First-principles data

compound; symmetry; functional; elastic shear modulus [GPa]; elastic modulus (E) [GPa]
YZrCu₂As₃; No. 160; r2SCAN; 39; 104
Bi2Se2S; R-3m; r2SCAN+D4; 19; 48